- monoclinic Hg₄Zn₂S₃Te₃ in Pm: DFT (PBEsol) average distance from S to its 4 nearest neighbors 2.517 angstrom
- Hg7S2Te5 in Cm: DFT (r2SCAN) average distance from S to its 4 nearest neighbors 2.622 angstrom